Calculated properties

crystal, case, theory, remark, computed mean energy of the lowest Ti d level in the gap (above the valence band edge) [eV], computed bottom of the lowest Ti d level in the gap (above the valence band edge) [eV], computed top of the lowest Ti d level in the gap (above the valence band edge) [eV], filling of the lowest Ti d level in the gap [%], share on Ti of the lowest Ti d level in the gap [%]
heavily Ti-doped 4H-SiC (P6_3mc) with 2.78% substitution on the C sublattice (1.3×10²¹ cm⁻³), "periodic array of neutral dopants, site beside 4 Si (quasi-cubic), at the undoped r2SCAN lattice, site symmetry m, no spin-orbit coupling", LAK on r2SCAN geometries, not checked against measurements, 1.25, 0.99, 1.50, 100, 46